| crystal | space group | case | functional | net moment [μB per atom] |
|---|---|---|---|---|
| La6MnZnN2 | #139 | +2.4% (110) biaxial strain, out-of-plane dimension fixed | vdW-DF2 | 0.35 |